Simulation summary

hybrid DFT (HSE06) gives the Ge-O pair (Ge_{Ga}–O_{i}) in monoclinic gallia (charge 0, spin 1/2, on the Ga site with 4 O at a mean 1.84 Å, about C1 symmetry, nucleus: Ga with 6 O at 1.94 to 2.10 Å, 2.9 Å from the atom with the most spin) (remark: this charge is never the stable one) an e²qQ/h for ⁶⁹Ga of 12.2 MHz, an asymmetry of the EFG tensor of 0.86, a site spin magnetisation (Voronoi-cell integration) of -0.004 electrons, a Ns↑ − Ns↓ in the atom's PAW sphere of -0.002 electrons, a p-projected spin magnetization within the atom's PAW sphere of -0.003 electrons and an integrated d spin density inside the atomic PAW sphere of -0.001 electrons.

DFT (r2SCAN) predicts that an O atom (bonded to 2 In and 2 Zn at 1.96 to 2.29 Å) in non-crystalline In–Ga–Zn oxide with [In]:[Ga]:[Zn] = 5:1:6 (quenched structure 6, no defects) (remark: such values missed their lab check; a learned potential made the glass) has a ¹⁷O QCC (C_Q) of -2.31 MHz and an asymmetry ηQ of the quadrupole coupling tensor of 0.33.

ωB97X-V predicts that the product complex of the gas-phase ligand exchange WO(CH3)3Cl + Al(CH3)3 → WO(CH3)4 + Al(CH3)2Cl (singlet) has an aluminum–chlorine distance for the bond that the reaction forms of 2.29 Å and a Mayer bond index of the Al-Cl bond that the reaction creates of 0.65.

HISS predicts that an As vacancy near the interface of Al2O3 on In0.5Ga0.5As(110) (7.1 Å into the In0.5Ga0.5As from interface 1, the upper (110) face of In0.5Ga0.5As against Al2O3, at a site bonded to 2 Ga + 2 In) (remark: one site in one model; the same calculation in HSE06 missed its lab check) has a disproportionation energy U_eff for 2 D^q → D^(q+1) + D^(q−1), q = 0 of -0.26 eV.